Q: What does r2SCAN+rVV10 give for one H2 molecule on free-standing monolayer h-BN with a triangular 16-atom hole (ten B and six N) whose 12 rim atoms are replaced by O (the relaxed defect's two sides differ, and one is called the upper, in its physisorption well on the upper side)?
A: The height of its centre of mass above the sheet's mid-plane is 2.15 Å, the lateral distance of the center of mass from the defect center is 3.25 Å, the tilt angle of the molecular axis from the sheet normal is 41 degrees, the QTAIM charge of the molecule is 0.00 e, the shortest interatomic distance between the molecule's hydrogen and the sheet's oxygen is 2.79 Å and the shortest interatomic distance between the molecule's hydrogen and the sheet's boron is 3.25 Å.